When Sr2O(CN2) (C2/c) is calculated with r²SCAN, the shear elastic modulus is 22 GPa and the tensile modulus is 59 GPa.